Calculated properties

ordered In0.875Ga0.125Se0.5S0.5 (P3m1)
functional: HSE06+D3(BJ)
calculated width of the largest electronic gap close to EF: 1.367 eV
calculated electronic gap between occupied and empty levels: 1.367 eV

Fe4CoNi7 (P-1)
functional: GGA-PBEsol
density of states within about 0.4 eV of the Fermi energy: 1.005 states/eV per atom
spin polarization near EF: -53.46 %
largest local spin magnetic moment μ_spin: 2.651 μ_B

Ge3Si2C (I-4m2)
functional: vdW-DF3-opt2
density of states within about 0.2 eV of the Fermi energy: 0.049 states/eV per atom

Ta5Co (Cmmm), (100) surface, 9.1 Å film
functional: HSE12
density of states within about 0.2 eV of the Fermi energy: 0.560 states/eV per atom

ordered Cd0.6Hg0.4S0.8Te0.2 (Imm2), neutral Te-on-Hg antisite (Te_Hg) (next to 4 S), 30-atom host supercell, chemical potentials taken from the elemental phases
functional: GGA-PBEsol
defect formation enthalpy ΔHf: 2.22 eV

ScNi4Ga (F-43m), Ni-site Co (Co_Ni), substitution level 1/16
functional: vdW-DF-cx
remark: doubtful: it includes the strain energy of another functional's geometry
substitutional energy: 0.35 eV

CsRbAuP (Ama2)
functional: GGA-PBEsol
formation energy: -0.45 eV/atom

CdHgS2 (P3m1)
functional: r²SCAN
calculated width of the largest electronic gap close to EF: 0.523 eV
calculated electronic gap between occupied and empty levels: 0.523 eV

Pt4Pd5In4 (P-1)
functional: AM05
density of states within about 0.4 eV of the Fermi energy: 0.443 states/eV per atom

Ti2NbRu6Al3 (P-3m1), Nb-site Mn (Mn_Nb), substitution level 1/4
functional: GGA-PBEsol
density of states within about 0.4 eV of the Fermi energy: 0.723 states/eV per atom
spin polarization near EF: 0.09 %
largest local spin magnetic moment μ_spin: 2.527 μ_B

VRuGa(100) surface (I4mm), 10.5 Å thick film
functional: SG4
calculated energy gap: 0.00 eV

Pt2Si (I4/mmm), Zn substituting for Pt, 6.25% Zn
functional: GGA-PBEsol
density of states within about 0.4 eV of the Fermi energy: 0.317 states/eV per atom